First-principles data

| Compound | Symmetry | Case | Functional | Remark | Calculated Eg [eV] | measured |
|---|---|---|---|---|---|---|
| Ba3Tb2P4S16 | Pbcn | on the r2SCAN structure | G0W0@HSE06 | 4f levels left out | 4.34 | - |
| rhombohedral cesium trichlorogermanate | - | after r2SCAN+rVV10 structural relaxation | evGW0 | - | 3.57 | - |
| orthorhombic palladium(II) iodate | Pbca | after r2SCAN+rVV10 structural relaxation | G0W0@r²SCAN | - | 2.78 | - |
| cubic boron monophosphide | - | using the r²SCAN-relaxed structure | QSGW | - | 2.37 | band gap 2.1 eV (indirect) |
| NaCl-type neodymium(III) nitride | - | using the r²SCAN-relaxed structure | CAM-B3LYP | 4f levels left out | 3.22 | - |
| phenakite-type lithium orthomolybdate | - | - | HSE06 | - | 6.12 | - |
| monoclinic In3AgK2Se6 | C2/c | - | B3LYP | - | 2.19 | - |
| Zn2MoO4(TeO3) | P21 | on the r2SCAN structure | HISS | - | 5.39 | - |